{"formula": "IrAlF6", "sg": "R-3", "xc": "PET-MAD-S 1.6 (machine-learned potential)", "cell volume per atom [Å³ per atom]": 11.3}